First-principles data

formula, case, method, remark, defect concentration for a 10% reduction in lattice thermal conductivity at 300 K [per cm³], defect concentration for a 50% reduction in lattice thermal conductivity at 300 K [per cm³]
4H-SiC, "point defect W_Si, 4H, Si(k) site, neutral charge state, 2 unpaired electrons, direction-averaged", r2SCAN + T-matrix and Boltzmann transport, this method missed its lab check; leaves out scattering by the defect's spin or reorientation, 1e+18, 3.2e+19